Nb2CN (P3m1), neutral H interstitial, 32-atom cell by rVV10 → density of states within about 0.4 eV of the Fermi level 0.371 states/eV per atom
AlRh₂Ta (No. 123), (110) surface plane, 4.1 Å thick film by DFT (LDA) → work function 4.50 eV